DFT results

Formula; Symmetry; Case; Theory; Remark; Result
titanium niobium aluminum carbide TiNb2AlC2; P63/mmc; -; MS1; -; density of states within about 0.4 eV of the Fermi level 0.295 states/eV per atom
Ru5Al3 intermetallic; Cmmm; -; mBEEF; -; "density of states within about 0.4 eV of the Fermi level 0.591 states/eV per atom; largest spin moment on one atom 1.429 μB"
Pt4S7Se3Sn; P3m1; at p = 6 GPa; GFN1-xTB (tight binding); -; density of states within about 0.4 eV of the Fermi level 0.223 states/eV per atom
CsTl2OCl; P4/mbm; -; LDA; -; "density of states within about 0.4 eV of the Fermi level 0.124 states/eV per atom; highest zone-centre vibration of the computed cell 242.2 cm⁻¹"
scandium germanide Sc5Ge3; P63/mcm; -; r2SCAN; doubtful: the average over energy may be far from the value at the Fermi level itself, and can even change the other way; density of states within about 0.4 eV of the Fermi level 0.577 states/eV per atom
Zn5MnPt6 intermetallic; Immm; -; HSE06; not the ground state; "density of states within about 0.4 eV of the Fermi level 0.187 states/eV per atom; spin polarisation near the Fermi level -2.78 %; largest spin moment on one atom 4.385 μB"
tungsten oxide W2O5; C2/c; -2% biaxial strain parallel to (001); r2SCAN; -; "density of states within about 0.4 eV of the Fermi level 0.337 states/eV per atom; energy relative to the unstrained cell 10.96 meV/atom; mean in-plane stress, positive in tension -6.959 GPa"
WRuIr2O8; Cmm2; +1% uniaxial strain along [100]; SCAN; -; density of states within about 0.4 eV of the Fermi level 0.440 states/eV per atom